[DFT-PBE] Pb2ZrTiO6 (space group Fm-3m): ΔHf = -2.35 eV/atom
[PET-MAD-S 1.6+D3(BJ) (machine-learned potential)] In3GaSe2S2 (space group #156): compression modulus = 31 GPa